Computed values

## baddeleyite-type HfO2, pair made of a H interstitial defect and a H interstitial defect, total magnetic moment 0 μB for q = +2 and 1 μB for q = +1
HISS results
remark: one charge is never the lowest (negative U); the pair isn't bound at some charges
ΔQ (+2/+1): 2.39 amu^½ Å
ΔR_max between charge states +2 and +1: 0.19 Å

## wurtzite GaN, pair made of Li on the Ga site and a missing N atom, total magnetic moment 0 μB for q = +1 and 1 μB for q = 0
HISS results
remark: one charge is never the lowest (negative U)
ΔQ (+1/0): 3.97 amu^½ Å
ΔR_max between charge states +1 and 0: 0.26 Å

## diamond cubic Si (Fd-3m, No. 227), vacancy, total magnetic moment 0 μB for q = +2 and 1 μB for q = +1
r2SCAN results
remark: one charge would lose its carrier to a band; may be wrong, to judge by measurements
ΔQ (+2/+1): 1.59 amu^½ Å
ΔR_max between charge states +2 and +1: 0.13 Å

## alpha-quartz SiO2 (P3_221, No. 154), Fe on the Si site, total magnetic moment 3 μB for q = +1 and 4 μB for q = 0
r2SCAN results
ΔQ (+1/0): 2.12 amu^½ Å
ΔR_max between charge states +1 and 0: 0.18 Å

## InGaZnO4 (P2/m), vacancy of Zn, with its cations ordered, net spin 1 μB at charge -1 and 0 μB at charge -2
HSE06 results
remark: one charge is never the lowest (negative U)
ΔQ (-1/-2): 2.58 amu^½ Å
ΔR_max between charge states -1 and -2: 0.12 Å

## 4H-SiC (P63mc), interstitial C, net spin 2 μB at charge 0 and 1 μB at charge -1, in a metastable form at charge -1
r2SCAN results
remark: the spin is unsure
ΔQ (0/-1): 0.59 amu^½ Å
ΔR_max between charge states 0 and -1: 0.04 Å

## beta-Si3N4 (P63/m), As on N's site, on the N site with 3 Si neighbours at a mean 1.74 Å, net spin 1 μB at charge +1 and 0 μB at charge 0, in a metastable form at charge +1
HISS results
remark: one charge is never the lowest (negative U)
ΔQ (+1/0): 2.92 amu^½ Å
ΔR_max between charge states +1 and 0: 0.45 Å

## HfZrO4 (Pc), Ga on Hf's site, net spin 1 μB at charge 0 and 0 μB at charge -1
HISS results
remark: the same atoms are lower as another defect
ΔQ (0/-1): 3.44 amu^½ Å
ΔR_max between charge states 0 and -1: 0.25 Å